Compound  Symmetry  Method  Remark  Magnetization M [μB per atom]
Ca$_{3}$AsCl$_{3}$  Pm$\bar{3}$m  DFT (r2SCAN)  -  0.00
V$_{2}$SiB$_{2}$  P6$_{3}$/mmc  DFT (r2SCAN)  -  0.00
MgFeCrO$_{4}$  Cmc2$_{1}$  DFT (r2SCAN)  -  0.00
Li$_{2}$Y$_{2}$MoO$_{5}$  P$\bar{1}$  r2SCAN+U  -  0.00
Li2LuYO4  Pmc21  hybrid DFT (HSE06)  -  0.00
Co3O4  Fdd2  r2SCAN+U  the magnetic order is undecided  0.00
Hf$_{7}$O$_{11}$N$_{2}$  P1  r2SCAN+rVV10  -  0.00
CuMnVO4  Cmcm  r2SCAN+U  -  0.00
Lu$_{7}$Cr$_{5}$O$_{18}$  P2$_{1}$/m  r2SCAN+U  the magnetic order is undecided  0.00
BN  P$\bar{6}$m2  r2SCAN+rVV10  -  0.00
Cr(OH)S  I4$_{1}$md  DFT (PBE)  -  0.00
FeGa2Se4  I-42m  DFT (r2SCAN)  -  0.00
Na$_{2}$CrN$_{2}$  Ibam  DFT (r2SCAN)  -  0.00
CuAuSn$_{2}$  P$\bar{3}$m1  DFT (PBEsol)  -  0.00
SrAl$_{2}$S$_{4}$  I$\bar{4}$  DFT (PBE)  -  0.00
AgNO$_{3}$  P6$_{3}$/m  DFT (r2SCAN)  -  0.00
Y$_{2}$Fe$_{3}$Si  P6$_{3}$/mmc  DFT (r2SCAN)  -  0.00
Mn2FeRuGe2  P-4m2  DFT (r2SCAN)  -  0.00
TlPaSe3  Pm-3m  r2SCAN+rVV10  -  0.00
Sc3Al2N4  P-3m1  DFT (r2SCAN)  -  0.00
KBiPt$_{2}$O$_{6}$  C2/m  r2SCAN+rVV10  -  0.00
LaMoBO6  P21  DFT (PBE)  -  0.00
SmMg2Cu2Sb3  P3m1  DFT (r2SCAN)  4f moments left out  0.00
half-Heusler TiPtSn  -  DFT (r2SCAN)  -  0.00
KAlSe$_{2}$  I4/mcm  r2SCAN+rVV10  -  0.00
Ti$_{5}$Ga$_{4}$  P6$_{3}$/mcm  DFT (PBE)  -  0.00
PbNi$_{2}$F$_{6}$  P4$_{2}$/mnm  r2SCAN+U  -  0.00
LuOI  P4/nmm  vdW-DF-cx  -  0.00
LiOH·H2O  Pmc21  r2SCAN+rVV10  -  0.00
Th(PO$_{4}$)I  P2$_{1}$/c  r2SCAN+rVV10  -  0.00
Cs2LiGdCl6  Fm-3m  r2SCAN+rVV10  the magnetic order is undecided  0.70
TlCuF$_{6}$  P$\bar{1}$  DFT (r2SCAN)  -  0.00